[DD-PBE0 on HSE06 geometries] zinc monoxide, Os_Zn center, Q = +1, S = 3/2, point group ~Cs (remark: the ground state is unsure): spin population summed over all O atoms = 0.69 electrons, spin population summed over all Os atoms = 2.19 electrons, spin population summed over all Zn atoms = 0.12 electrons
[r²SCAN on HSE06 geometries] antiferrodistortive strontium titanium trioxide, Os_Ti center, q = +1, S = 3/2, approximately C1 symmetry (remark: some of the distortion may be the host's own): spin population summed over all O atoms = 1.04 electrons, spin population summed over all Os atoms = 1.80 electrons, spin population summed over all Sr atoms = 0.02 electrons, spin population summed over all Ti atoms = 0.14 electrons
[r²SCAN on HSE06 geometries] C-type yttrium sesquioxide, Zr_Y-O_i complex, q = 0, S = 1/2, 6-fold coordinated Y site with a mean O–Y distance of 2.28 Å, approximate C1 symmetry (remark: this charge is never the stable one): spin population summed over all O atoms = 1.01 electrons, spin population summed over all Y atoms = 0.00 electrons, spin population summed over all Zr atoms = -0.02 electrons
[PBEsol on HSE06 geometries] tetragonal zirconium(IV) silicate (I41/amd), V_O-V_O complex, q = -1, S = 1/2, approximately C2 symmetry (remark: this charge is never the stable one): spin population summed over all O atoms = 0.23 electrons, spin population summed over all Si atoms = 0.06 electrons, spin population summed over all Zr atoms = 0.71 electrons
[r²SCAN on HSE06 geometries] elemental silicon, Te_Si-O_i complex, Q = +1, S = 1/2, point group ~Cs (remark: probably depends on the cell's size): spin population summed over all O atoms = 0.01 electrons, spin population summed over all Si atoms = 0.98 electrons, spin population summed over all Te atoms = 0.01 electrons
[DD-PBE0 on HSE06 geometries] alpha-quartz silicon(IV) oxide (P3221), P_Si-S_O complex, q = 0, S = 1/2, approximately C1 symmetry (remark: this charge is never the stable one): spin population summed over all O atoms = 0.23 electrons, spin population summed over all P atoms = 0.40 electrons, spin population summed over all S atoms = 0.35 electrons, spin population summed over all Si atoms = 0.01 electrons
[HSE06] rutile SnO2 (P42/mnm), Ru on Sn's site, charge +1, spin 3/2, about D2h symmetry: spin population summed over all O atoms = 0.79 electrons, spin population summed over all Ru atoms = 2.17 electrons, spin population summed over all Sn atoms = 0.04 electrons